First-principles data

Ta (Im-3m), Cr on Ta's site at the 1/2⟨111⟩ 71° mixed dislocation, Burgers vector 1/2⟨111⟩, line along ⟨111⟩, glide plane (110), one defect per 8.5 Å of line by DFT (PBEsol) → distance between Cr and its closest neighboring atom in the bulk 2.75 Å, Löwdin atomic charge on Cr (bulk) 0.34 e